Calculated properties

* adsorbate-free Ru(0001), surface Ru atom (bonded to 9 Ru, and to C and Hf of the adsorbate; 0.1 Å above the adsorbate-free surface's top heavy atom) beside intact adsorbed HfCp2Cl2, coverage 0.99 per nm²: PBEsol ΔSCF on r²SCAN+rVV10 geometries (remark: its lab check passed, but had no case like this; partly dissociated, with a bond stretched by over 18%) Ru 3d5/2 binding energy (referenced to the Fermi level, calibrated to one measured line) 279.69 eV, Ru 3d5/2 binding energy shift relative to the substrate peak -0.30 eV
* adsorbate-free Ta(110), Ru atom (in C5H5Ru; bonded to 5 C, and to 4 Ta of the surface) of the adsorbed product of the step RuCp2 → Ru(C5H5)* + C5H5*, coverage 0.81 per nm²: r²SCAN ΔSCF on r²SCAN+rVV10 geometries (remark: its lab check passed, but had no case like this; its calibration, in a metal, may not carry over; the product may have lower forms; less sure for a transition metal in a compound) Ru 3d5/2 binding energy (referenced to the Fermi level, calibrated to one measured line) 279.52 eV
* clean β-Si3N4(0001) slab, Ru atom (bonded to 7 C, and to N and Si of the surface) of intact adsorbed Ru(EtCp)2, coverage 0.67 per nm²: HSE06 ΔSCF on r²SCAN+rVV10 geometries (remark: its lab check passed, but had no case like this; the surface is metastable, as it has a lower form; partly dissociated, with a bond stretched by over 18%; its calibration, in a metal, may not carry over; less sure for a transition metal in a compound) Ru 3d5/2 binding energy (referenced to the vacuum level of the adsorbate-free surface, calibrated to one measured line) 286.54 eV